Calculated properties

SevenNet-0 (machine-learned potential) gives AlInB6N6P2 (C2, #5) (remark: doubtful: it includes the strain energy of another functional's geometry) an energy of mixing from AlB3N3P and InB3N3P in the Imm2 structure of 39.40 meV/atom.